BaSrIrGa (Cm) was studied in SG4, where its density of states within about 0.4 eV of the Fermi level equals 0.829 states/eV per atom.
Within r2SCAN+rVV10, a neutral Zn-site vacancy in ZnCdMg2O4 (P4/mmm, tetragonal) (periodic cell with 32 atoms) (remark: doubtful: the moment doesn't fit the electron count, so bands are partly filled on this k-mesh) is found to have a net spin moment of the cell of 1.768 μB and a largest spin moment on one atom of 0.178 μB.
The (100) surface plane of AlTi2 (Pnma, orthorhombic) (10.2 Å thick film) was studied in DFT-r2SCAN, where its mean distance to the nearest neighbour equals 2.740 Å, its distance between the film's outermost nuclei equals 8.739 Å and its shortest distance between two atoms equals 2.692 Å.
Within mBEEF, V2TaTiO6 (R3, rhombohedral) is found to have a density of states within about 0.4 eV of the Fermi level of 0.274 states/eV per atom, a spin polarisation near the Fermi level of -45.20 % and a largest spin moment on one atom of 2.493 μB.
A substitutional Sc impurity at the Ta site in GaMn2Ta (P4/mmm, tetragonal) (1 out of 8) was studied in DFT-r2SCAN, where its lattice constant a equals 4.057 Å, its lattice constant c equals 3.390 Å, its mean distance from the doped site to its 14 nearest neighbours equals 2.836 Å and its change in volume per atom equals 1.676 %.
Pt4Co2Fe3 (C2/m, monoclinic) was studied in BEEF-vdW, where its calculated band gap equals 0.00 eV.
Rb4CsBr5 (I4/mmm, tetragonal) was studied in DFT-PBEsol, where its lowest optical phonon at the zone centre (negative if imaginary) equals 17.59 cm⁻¹.
Within DFT-HSE06, a substitutional Lu impurity at the Pt site (next to 10 Pt and 2 Ti) in Pt8Ti (I4/mmm, tetragonal) (1 out of 24) (remark: doubtful) is found to have a substitution energy of -2.85 eV.
Within vdW-DF-cx, Mo4W2NbTa2 (C2/m, monoclinic) (remark: doubtful: it includes the strain energy of another functional's geometry) is found to have a formation energy of -0.13 eV per atom.
Within DFT-PBEsol, tetragonal perovskite SnSrO3 is found to have a formation energy of -2.34 eV per atom.
Within DFT-HSE06, the (11-20) surface plane of ZnAu4LaMg2 (R-3m, rhombohedral) (6.8 Å thick film) is found to have a density of states within about 0.2 eV of the Fermi level of 0.521 states/eV per atom.
The (11-20) surface plane of Ca6Ba (R-3, rhombohedral) (8.2 Å thick film) was studied in optB86b-vdW, where its density of states within about 0.2 eV of the Fermi level equals 1.533 states/eV per atom.
Within DFT-PBEsol, the (100) surface plane of Sn3Ru4Sc (I4/mmm, tetragonal) (11.2 Å thick film) is found to have a work function of 4.59 eV.
Sr2Sb2Te (I4/mmm, tetragonal) was studied in r2SCAN+SOC (remark: doubtful: it includes the strain energy of another functional's geometry), where its formation energy equals -1.20 eV per atom.
A substitutional Zn impurity at the Cu site in In2CuPSe2 (I-4m2, tetragonal) (1 out of 5) was studied in PET-OMAD-S+D3(BJ) (machine-learned potential), where its substitution energy equals -0.53 eV.
The (001) surface plane of VB (Pnma, orthorhombic) (8.5 Å thick film) was studied in DFT-HSE06, where its calculated band gap equals 0.00 eV. In the lab, bulk VB (Cmcm) shows a band gap of 0 eV (metallic, no gap).